Calculated properties

RuOsP₄ (space group P2/m) / r2SCAN+rVV10 / net spin moment 0.0 μB/atom
V6WSe11S3 (space group R3) / r2SCAN+D4 (remark: the magnetic order is undecided) / site magnetic moment (max.) 0.96 μ_B / saturation magnetisation μ_0M_s 0.00 T / FM stabilisation energy against the most favourable competing order -1 meV per magnetic atom
V₃Mn₅Si₁₆ (space group I4/mmm), (101) surface plane / r²SCAN / surface energy 2.0 J/m2
MoNi₄Cu₂Bi (space group I-4m2) / r²SCAN / mass per unit volume 9.74 g/cc / cohesion energy 4.25 eV per atom / density of states at the Fermi level 0.516 per eV per atom
CsNaBa₂Hg₂Te₂Se₂F₂ (space group Cm) / r2SCAN+rVV10 / ΔH_f -1.9 eV per atom
Ni₂Zn₃Ga (space group P-3m1) / r²SCAN / ΔH_f -0.2 eV per atom
TeSe3 (space group P3121), interstitial H / the study of a defect (r2SCAN+rVV10, against HSE06's band edges) / defect formation energy for a midgap Fermi level, minimized over the allowed atomic chemical potentials 1.37 eV
Mn₂FeAl (space group Imm2), (112) surface plane, slab: large / the study of adsorption in BEEF-vdW (on RPBE's structures) / standard deviation of the hydrogen adsorption energy over the BEEF-vdW ensemble 0.06 eV / standard deviation of the nitrogen adsorption energy over the BEEF-vdW ensemble 0.30 eV / σ_BEEF-vdW(ΔE_ads(H) − ΔE_ads(N)) 0.26 eV
ScGa₃O₆ (space group Pna2₁) / PBE0 / theoretical E_g^dir 5.83 eV / theoretical SOC-corrected band gap 5.80 eV / mass per unit volume 5.35 g/cc
CrZr31O15N33 (space group P1), neutral N vacancy, N-rich / r²SCAN / E_form 0.6 eV
Fe₂Si (space group P-3m1) / r²SCAN / site magnetic moment (max.) 2.75 μ_B / saturation magnetisation μ_0M_s 1.37 T
GeSeS (space group I4₁/acd) / r2SCAN+rVV10 / mass per unit volume 3.94 g/cc / energy relative to competing phases 4 meV atom⁻¹ / cohesion energy 3.63 eV per atom; vs experiment: GeSeS (β): density = 3.6 g/cm³ (after shock compression)